K2ZrF6 (C2/c), O substituting for F (5-fold site), 1 in 24
functional: WC
net spin moment of the cell: 1 μB
largest spin moment on one atom: 0.876 μB

Ba3La4O9 (R3, #146)
functional: mBEEF
remark: doubtful: it includes the strain energy of another functional's geometry
formation energy: -3.40 eV per atom

LaNb2Al4 (I4/mmm), (100) surface, 10.5 Å film
functional: r2SCAN
surface energy: 1.61 J/m²

MgRuO4, (001)-oriented film, ~8 Å thick ({101} of the parent tetragonal lattice)
functional: HSE06
remark: doubtful
calculated band gap: 0.54 eV